First-principles data

Formula, Space group, System, Theory, Remark, ²⁷Al isotropic hyperfine coupling constant [MHz], Axial part b of the aluminum-27 hyperfine interaction (A∥ = A_iso + 2b) [MHz]
wurtzite AlN, P63mc, "Mo on Al's site, charge -1, spin 2, about C1 symmetry, nucleus: Al with 4 N at 1.82 to 1.91 Å, 3.21 Å from the atom with the most spin", DD-PBE0 on HSE06 geometries, the isotropic part lacks core polarization, 6.42, -0.46
θ-aluminum(III) oxide, "C2/m, #12", "Hf(Al)–Si(Al) pair, charge +1, spin 1/2, on the Al site with 4 O at a mean 1.77 Å and the Al site with 6 O at a mean 1.93 Å, about Cs symmetry, nucleus: Al with 6 O at 1.81 to 2.00 Å, 3.05 Å from the atom with the most spin, mean of 2 alike", hybrid DFT (HSE06), this charge is never the stable one; the isotropic part lacks core polarization, 64.4, 1.73